Calculated properties

Task: estimate the PBEsol result for a (11-20) film of LiYbPb (about 10 Å thick, with Au for the outermost Li).
Answer: work function 4.0 eV

Q: What does HSE06 give for the (100) surface plane of Au8Sn (I4/mmm, #139) (8.8-Å-thick slab)?
A: The work function is 4.9 eV.